First-principles data

With MACE-MPA-0 (machine-learned potential), we obtain for trigonal ordered Sn<sub>0.25</sub>Si<sub>0.75</sub>O<sub>2</sub> (P3m1, #156) (remark: doubtful: the cell and its end members may not have kept one structure) an energy relative to the composition-weighted average of SiO<sub>2</sub> and SnO<sub>2</sub> in their P63/mmc forms of 67.38 meV atom⁻¹.